DFT results

Sn5Ge3O8 in Cm, no. 8, under 1 GPa pressure by rev-vdW-DF2 -> CBM effective mass 0.38 mₑ
MgZn5O6 in P3m1, no. 156 by rigid-ion Morse (force field) -> GH 37.59 GPa, polycrystalline Young's modulus (Hill) 103.8 GPa, elastic constant C11 205.4 GPa, elastic constant C12 135.2 GPa, elastic constant C13 117.1 GPa, elastic constant C33 168.0 GPa
In2AlAs2Sb in P3m1, no. 156, under 3 GPa pressure by PET-MAD-S 1.6 (machine-learned potential) -> mean atomic volume 27.2 A^3/atom
PtNi3Ge2Si2 in Pm, no. 6, biaxially strained by +1.2% in the (100) plane by PET-OMat-S (machine-learned potential) -> mean atomic volume 13.9 A^3/atom
Ti2Se3S3, nanosheet by MACE-MPA-0 (machine-learned potential) (remark: doubtful) -> lowest q = 0 optical phonon frequency ν_opt (minus sign if imaginary) 47.85 1/cm
Sc6BiSb in P-6m2, no. 187 by SevenNet-l3i5 (machine-learned potential) -> lowest q = 0 optical phonon frequency ν_opt (minus sign if imaginary) 11.32 1/cm
RbKMnF4 in I4mm, no. 107 by hybrid DFT (HSE06) -> computed bandgap energy 4.07 eV
CrF2 in P21/c by r2SCAN+rVV10 -> highest spin magnetic moment among all atomic sites 3.088 Bohr magnetons [expt.: ordered moment 3.96 μB (distorted rutile, for Cr)]
h-BN in P63/mmc, -2% uniaxial strain along [11-20] by rev-vdW-DF2 -> lattice parameter c 6.577 Å, density 2.330 g/cm³, avg. NN distance rNN 1.434 Å, d_min(N–first shell) 1.434 Å, longest N–X distance (X = first-shell neighbor) 1.449 Å, mean transverse strain ε_trans 0.168 % [expt.: unstrained BN (hexagonal, P63/mmc): a = 2.5, c = 6.7 Å, density 2.2 g/cm³]
FeCoNi in I4mm, no. 107, under 8 GPa pressure by DFT (PBE) -> electronic DOS g(EF) 1.227 states/eV per atom, Fermi velocity averaged over the Fermi surface 2.477 10⁵ m/s, spin polarisation in the vicinity of the Fermi level -70.08 %, highest spin magnetic moment among all atomic sites 2.524 Bohr magnetons
titanium disilicide in Fm-3m, no. 225 by PET-OMat-S (machine-learned potential) (remark: without LO-TO splitting) -> top zone-centre optical mode 308 1/cm
RhCuAl2 in P4/mmm, no. 123, biaxially strained by +2% in the (001) plane by DFT (r2SCAN) -> computed bandgap energy 0.00 eV
Al2Cu in P-3m1, no. 164, (11-20) in-plane biaxial strain of +4.5%, no out-of-plane cell relaxation by DFT (PBEsol) -> D(E) averaged from about 0.2 eV below to about 0.2 eV above EF 0.264 states/eV per atom, Fermi velocity averaged over the Fermi surface 10.31 10⁵ m/s, E_strained − E_unstrained 41.49 meV/atom, average in-plane normal stress (+ tensile, − compressive) 9.266 GPa
YZn4Al8 in I4/mmm, no. 139 by PET-OMat-S (machine-learned potential) -> compression modulus 73 GPa
AlGaO3 in R-3, no. 148, biaxially strained by +1.5% in the (0001) plane by DFT-LDA -> hole conductivity effective mass (directional harmonic mean) 1.557 mₑ
Sc2In2GaN5 in R3m, no. 160, biaxially strained by -0.5% in the (0001) plane by MACE-MPA-0 (machine-learned potential) -> mean atomic volume 11.7 A^3/atom